First-principles data

formula; space group; case; measured; theory; remark; result
PtIrMo6; Pm-3; Cu atom occupying an Ir lattice site (Cu_Ir), 1 out of 4; -; DFT-PBEsol; -; density of states within about 0.4 eV of the Fermi energy 0.957 states/eV per atom
PbCa3H2; Cmcm; (1 1 0) face, film thickness 13.9 Å; -; HSEsol; -; ionization potential 3.1 eV
Cu2PtTi; P21/m; -; -; PET-OMat-S (machine-learned potential); -; volume 14 Å³ per atom
TaHfC2; P4/nmm; -; -; DFT-HSE06; doubtful: it includes the strain energy of another functional's geometry; formation energy per atom -0.9 eV atom⁻¹
Al6P3As2Sb; Cm; neutral As-on-P antisite (site 1 of 3), 36-atom cell, from the pure elements; -; SevenNet-0 (machine-learned potential); -; E_f 0.3 eV
Pd6InSb; P-6m2; -; -; DFT-HSE06; -; volume 16 Å³ per atom
ordered Ge0.75Si0.25C; P-6m2; neutral Si vacancy (V_Si), 32-atom simulation cell, with respect to the elemental phases; -; rVV10; -; E_f 7.3 eV
TaTi2HfS2Te5Se; Pm; -; -; TPSS; -; density of states within about 0.4 eV of the Fermi energy 0.467 states/eV per atom
Sr2PtNi3Ge4; P-4m2; neutral Ge vacancy (site 1 of 3), 30-atom cell; -; DFT-r2SCAN; -; "average outward displacement of the defect's nearest neighbors 0.095 Å; largest atomic shift in the host crystal 0.151 Å"
ZnMoN2; P63mc; -; -; DFT-r2SCAN; -; formation energy per atom -0.4 eV atom⁻¹
Zn9Cu3Mg; P-1; neutral Cu vacancy (V_Cu) (next to 10 Zn), 26-atom simulation cell, with respect to the elemental phases; -; PET-OMat-S (machine-learned potential); -; E_f 0.5 eV
Al3AuZr2; R-3m; -; -; TM; -; density of states within about 0.4 eV of the Fermi energy 0.710 states/eV per atom
RuMoTi2; P4/mmm; neutral C at an interstitial site (C_i), 32-atom simulation cell; -; DFT-HSE06; -; density of states within about 0.4 eV of the Fermi energy 0.588 states/eV per atom
Al2AgTi; I-4m2; (1 0 0) face, film thickness 3.9 Å; -; MACE-MPA-0 (machine-learned potential); -; surface energy γ 1.4 J/m²
SrSiV2O8; P-3; (10-10) face, film thickness 9.2 Å; -; DFT-HSE06; doubtful: it includes the strain energy of another functional's geometry; surface energy γ 0.7 J/m²
AlHg2Cu5; Fmmm; -; -; DFT-r2SCAN; -; "c-axis lattice parameter 12.56 Å; volumetric mass density 10.96 g/cc; ⟨d_NN⟩ 2.571 Å; average distance d_avg from Al to the 8 nearest atoms 2.506 Å"
ordered Hg0.4Zn0.6Te; I-4m2; -; -; DFT-PBEsol; -; bulk elastic modulus 47 GPa
Ga6P4AsSb; Pm; neutral P vacancy (V_P) (site 2 of 4), 24-atom simulation cell, with respect to the elemental phases; -; r2SCAN+D3(BJ); doubtful: it includes the strain energy of another functional's geometry; E_f 3.4 eV
MgSrBa2; P4/mmm; (1 1 0) face, film thickness 9.2 Å; -; DFT-r2SCAN; -; surface energy γ 0.4 J/m²
Mo2AlN; P63/mmc; neutral N vacancy, 32-atom cell; -; DFT-PBEsol; -; density of states within about 0.4 eV of the Fermi energy 0.683 states/eV per atom
Al2Ir3Y; P6/mmm; -; -; DFT-PBEsol; -; volume 17 Å³ per atom
TaCrSr2O6; I4/m; -; -; PBEsol+DMFT; not the ground state; "largest long-lived d-shell local moment in the paramagnetic state 2.890 μB; max. instantaneous d moment 3.039 μB"
ordered Ba1.5Ca0.5GeO4; P-3m1; -; -; DD-r2SCANH; -; "computed maximum gap around the Fermi energy 7.395 eV; computed HOMO-LUMO gap 7.395 eV"
Nb5Te; Cmmm; (0 1 0) face, film thickness 6.9 Å; -; r2SCAN+SOC; -; density of states within about 0.2 eV of the Fermi energy 1.055 states/eV per atom
LiAuH2; R-3m; (11-20) surface, 11.0 Å film; -; sX-LDA; -; E_vac − E_CBM 3.7 eV
AlAu; I4/mcm; (1 0 1) face, film thickness 10.5 Å; bulk AlAu (phase not stated): band gap = 0 eV (metallic, no gap); r2SCAN+SOC; -; computed energy band gap 0.0 eV
AlInLa; P-6m2; (11-20) face, film thickness 9.5 Å; -; DFT-PBEsol; -; computed energy band gap 0.0 eV
Sc3Sb2Te; P63/mmc; -; -; DFT-r2SCAN; -; density of states within about 0.4 eV of the Fermi energy 0.405 states/eV per atom
BiSn2In9; P4/mmm; neutral Sn-on-In antisite defect (Sn_In) (site 1 of 4), 24-atom simulation cell, with respect to the elemental phases; -; r2SCAN+SOC; doubtful: it includes the strain energy of another functional's geometry; E_f 0.3 eV
HgSn5Se6; C2/m; (0 1 0) face, film thickness 12.5 Å; -; PET-OMat-S (machine-learned potential); -; surface energy γ 0.2 J/m²
SnIrCa; P-62m; (10-10) face, film thickness 18.6 Å; -; MS0; doubtful: it includes the strain energy of another functional's geometry; surface energy γ 1.2 J/m²
NbTa6; R-3; -; -; DFT-HSE06; -; density of states within about 0.4 eV of the Fermi energy 1.115 states/eV per atom